[RPBE + harmonic transition-state theory on rescaled r2SCAN geometries and vibrations] Al (space group Fm-3m, #225), Br hopping between interstitial positions (remark: not checked against measurements; the small cell strains the interstitial, raising its energy; the small cell strains the saddle, raising its energy; the barrier differs much at the rougher settings that chose the path; most of the impurity would be trapped at vacancies, so a measured diffusivity would be lower): log10 diffusivity (m²/s, T = 100 °C) = -10.2, log10 diffusivity (m²/s, T = 400 °C) = -8.4, log10 diffusivity (m²/s, T = 800 °C) = -7.6, activation energy for diffusion from the Arrhenius slope at 400 °C = 0.29 eV, log10 of the diffusion pre-exponential factor D0 (m²/s) at 400 °C = -6.2
[a mean-field microkinetic model on optB88-vdW//rev-vdW-DF2 (worse than guessing on published processes)] thermal ALD of NiAl on Al/Ni-terminated NiAl(110) from Ni(CH2CHCH2)Cp, then Al(CH3CH(CH2)CH3)3, doses: 10 Pa for 2 s then 100 Pa for 10 s, with 5 s purges (remark: this model missed its lab check; the model has no sink for the precursor's carbon, so any that stays limits growth; no growth of NiAl, with solid C favoured; that may be false, as this functional puts deposition too far uphill; the co-reactant alone keeps depositing its own metal): net Al loading per cycle at T = 300 °C = 0.34 atoms/nm², net Ni loading per cycle at T = 300 °C = 0.00 atoms/nm²
[harmonic transition-state theory on rev-vdW-DF2] dissociation of adsorbed NbI5 into adsorbed NbI4 and I on the H-covered, Si-terminated NbSi2(10-12) surface (9.8 H nm⁻²), 1.53 nm² cell (remark: this method missed its lab check on clean surfaces' barriers; the surface itself rearranges; the layer rearranges into a higher form than its reference, and a lower one may exist; any barrier to entering the layer is left out; may be too fast, as any rise to the separated fragments isn't counted): base-10 logarithm of the reaction probability per incident gas molecule at 300 °C, if not blocked by the layer = 0.0
[HSE06 on r2SCAN geometries] a-InGaZnO (In:Ga:Zn = 1:3:6), Ga atom (bonded to 4 O; 3.79 Å from the defect) at interstitial H (charge -1; as a hydroxyl; nearest metals Zn at 2.3 Å, Zn at 2.4 Å, Ga at 2.6 Å, Zn at 2.6 Å and In at 3.0 Å) (remark: such values missed their lab check; a learned potential made the glass; metals trap two of the electrons, and in HSE06 such forms are almost never as stable as charge +1; includes a lasting rearrangement of the glass): NQCC C_Q for Ga-71 = 20.2 MHz
[HSE06] zircon (ZrSiO4), Ba_Zr: ZPL energy for electron capture by the -1 charge state = 5.27 eV, Franck–Condon relaxation energy on electron trapping by the -1 charge state = 0.74 eV, mean phonon energy Eph for capture of an electron by the -1 charge state = 84 meV, S (Huang–Rhys, lower bound) for e⁻ capture at q = -1 = 8.8, classical ΔEb for nonradiative electron capture at charge -1 = 6.98 eV, free-to-bound emission peak (radiative electron capture, initial q = -1) = 4.54 eV
[HSE06 on r2SCAN geometries] amorphous indium gallium oxide with an atomic In:Ga ratio of 1:2, O atom (bonded to 3 In at 2.04 to 2.16 Å), defect-free, quenched sample 4 (remark: such values missed their lab check; a learned potential made the glass): C_Q(¹⁷O) = 5.28 MHz
[PBEsol on r2SCAN geometries] Ta2C (space group P-3m1, #164), Re in solid solution, rich limits set by the pure elements or spontaneous vacancies, ignoring other compounds (remark: not checked against measurements): equilibrium interstitial diffusion activation energy Q in the Ta-rich limit, measured from its lowest-energy site = 8.84 eV, equilibrium interstitial diffusion activation energy Q in the C-rich limit, measured from its lowest-energy site = 9.84 eV
[r2SCAN] cubic Y2O3, nearest-neighbor F_O–Ca_Y pair, in its lowest form at each charge (remark: not checked against measurements): algebraically smallest eigenvalue of Pij, the elastic dipole tensor, in the 0 charge state (positive if the crystal expands) = 1.5 eV, second-largest principal component of the elastic dipole tensor for charge state 0 (positive if the defect expands the lattice) = 2.2 eV, elastic dipole tensor, max. principal value (q = 0, > 0 for expansion) = 2.6 eV
[r2SCAN] Si-I, nearest-neighbor Cr_i–Zn_Si pair, net spin 3 μB at charge +1 and 4 μB at charge 0 (remark: this method missed its lab check): (0/+) donor level above the valence band = 0.29 eV, (0/+) donor level below the conduction band = 0.48 eV
[HSE06] hexagonal La2O3 (space group P-3m1), F on O's site next to Hf on La's site, in its lowest form at each charge (remark: the supercell may bias an open shell's anisotropy; unreliable, as a carrier is only weakly bound; not checked against measurements): dE_f/dε_∥ ((001) biaxial strain, tension positive, charge state +1, EF = E_VBM) = 40 meV/%, lowest slope of formation energy vs. tensile strain among defect orientations, uniaxial stress along [100], charge +1, Fermi level at the valence band maximum = -47 meV/%, max. dE_f/dε over orientations (uniaxial stress ∥ [100], tensile ε > 0, q = +1, EF = E_VBM) = 42 meV/%
[rev-vdW-DF2//r2SCAN+rVV10] fluorinated (-111) facet of m-ZrO2 carrying 18.0 F per square nanometre, reaction Zr* + 4 F* + 4 CH3OH(g) → Zr vacancy + Zr(OCH3)4(g) + 4 HF(g) at a top Zr atom (originally bonded to 6 F; already out on the surface, 6.4 Å from its lattice site), in a rebuilt form of the surface, 1.33 nm² cell (remark: r2SCAN+rVV10 missed its lab check on which materials etch; the surface has many rebuilt forms, and lower ones may exist; the surface is metastable, as it has a lower form): ΔE_overall per atom removed = 3.82 eV
[r2SCAN molecular dynamics] unpassivated a-Al2O3, one impact of a neutral 15 eV Ar atom, incident along the normal, on a line that passes 0.79 Å from O 0.6 Å below the top and 0.88 Å from Al 1.2 Å below the top, slab at 0 K, depths below the host's highest atom, negative above it (remark: one trajectory, not a mean; a learned potential made the glass): projectile depth position (t = 70.8 fs) = -0.55 angstrom, projectile depth position (t = 93.1 fs) = -0.96 angstrom, projectile depth position (t = 117.1 fs) = -1.41 angstrom
[r2SCAN] H interstitial in an amorphous In-W mixed oxide (In:W = 14:1 by moles of metal), mean over sites (remark: a learned potential made the glass; not checked against measurements; the RPA puts such levels lower in energy; single trapped electrons weren't searched, and may be lower in hybrids): (+1/-1) CTL below the CBM (hydridic H only at charge -1) = -1.26 eV
[HSE06] hafnon (HfSiO4), Sn_Hf, net spin 0 μB at charge 0 and 1 μB at charge -1 (remark: one charge is never the lowest (negative U); such energies were too low in their lab check): vertical emission energy for recombination of a conduction band electron with the defect in charge state 0 = 0.63 eV, vertical electron photoionization energy of the defect in charge state -1 = 3.45 eV, Eem for hole capture at q = -1 (vertical, if radiative) = 3.79 eV, vertical photoionisation energy for hole release from charge state 0 = 6.62 eV
[PBEsol] zinc blende AlN with Si on 8.33% of the cation sites and C on 8.33% of the anion sites, stress-free, one quasi-random Al44Si4C4N44 cell (remark: not checked against measurements): lattice parameter a = 4.376 angstrom
[TASK on r2SCAN geometries] AlP (F-43m) with Si on 1.56% of the Al sites (3.8×10²⁰ cm⁻³), periodic array of neutral dopants, at the undoped r2SCAN lattice, no spin-orbit coupling (remark: not checked against measurements): ΔEV on doping (host-core aligned) = -0.011 eV, VBM spectral weight = 98 %, silicon character of the valence band edge = 0.1 %, ΔEC on doping (host-core aligned) = -0.060 eV, CBM spectral weight = 98 %, Si character of the CBM = 2.7 %
[PBEsol on rescaled r2SCAN geometries] excess boron atom in a-WSi2, in one cell, at the highest saddle of the easiest endless path, with nearby atoms Si 1.96, Si 2.03, W 2.16, W 2.28, W 2.50 Å away, without zero-point energy (remark: not checked against measurements; for H in metallic glasses such barriers are mostly above the measured ones; a learned potential made the glass): Ea for permeation per atom, referenced to α-rhombohedral B = 1.67 eV
[r2SCAN] zinc-blende ZnSe (space group F-43m), Li on Zn's site next to Li on Zn's site, charge 0, Cs symmetry, local vibrational mode: the 3rd highest of 4: proportion of the vibrational mode's kinetic energy carried by the defect Li with the smaller separation from its closest Se = 0.94, angle of the motion from a ⟨100⟩ direction for the defect's Li with the shorter distance to its nearest Se = 0 deg
[DD-PBE0 on HSE06 geometries] monoclinic HfO2 (space group P21/c), C on O's site next to Sn on Hf's site, charge +1, spin 1/2, on the O site with 3 Hf at a mean 2.08 Å, about C1 symmetry, nucleus: O with 4 Hf at 2.11 to 2.25 Å, 2.7 Å from the atom with the most spin (remark: this charge is never the stable one): ¹⁷O isotropic hyperfine coupling constant = -9.50 MHz, ¹⁷O anisotropic hfi parameter (A∥ − a)/2 = -2.95 MHz, nuclear quadrupole coupling constant of ¹⁷O = -0.79 MHz, net unpaired spin inside the atomic Voronoi polyhedron = 0.020 electrons
[HSE06 on r2SCAN geometries] a-InGaZnO (In:Ga:Zn = 5:1:3), O atom (bonded to 3 In and 1 Ga at 2.13 to 2.29 Å), defect-free, quenched sample 6 (remark: such values missed their lab check; a learned potential made the glass): C_Q(¹⁷O) = 3.28 MHz
[RPBE//r2SCAN+rVV10] (10-14) surface of MnCl2, reaction Mn(OH)* + Cl* + H2O(g) → Mn(OH)2* + HCl(g) at a top Mn atom (originally bonded to 5 Cl), 1.58 nm² cell (remark: not checked against measurements): ligand uptake energy (negative = exothermic) = 0.40 eV
[collision-limit rate theory on ωB97M-V//ωB97X-D3(BJ)] gas-phase reaction ZrHCl3 + H2 → ZrH2Cl2 + HCl (remark: this method missed its lab check on rates; no saddle was found, and the real rate may be far lower): log10 P_rxn per collision (upper limit, 100 °C, high-P limit) = -26.5, log10 P_rxn per collision (upper limit, 200 °C, high-P limit) = -20.7, log10 P_rxn per collision (upper limit, 300 °C, high-P limit) = -16.9, log10 P_rxn per collision (upper limit, 400 °C, high-P limit) = -14.3
[ωB97X-D3(BJ)] the gas-phase protolysis HfI4 + HCOOH → Hf(HCOO)I3 + HI: r(Hf–I) of the reacting bond in the first reactant = 2.64 angstrom, MBO(Hf–I) for the reacting bond in the first reactant = 1.26, Hf partial charge in the first reactant (Hirshfeld scheme) = 0.39 e, separation between the H and O atoms of the second reactant's reacting bond = 0.97 angstrom, MBO of the reacting H–O bond in reactant 2 = 0.95
[LAK ΔSCF on r2SCAN geometries] a-InGaZnO (In:Ga:Zn = 2:1:2), In atom (neighbours O at 2.10, 2.10, 2.15, 2.27, 2.34 and 2.34 Å; nearest metal Zn at 2.89 Å; 3.76 Å from the defect) at interstitial H (charge +1; as a hydroxyl; nearest metals Zn at 2.5 Å, Ga at 2.5 Å, Zn at 2.5 Å, In at 2.7 Å and In at 2.7 Å) (remark: not checked against measurements; a learned potential made the glass; includes a lasting rearrangement of the glass; without the cell's charged background, about 0.2 eV higher per unit of positive charge): ΔEB(In 3d) with respect to the pristine-film In average = -0.10 eV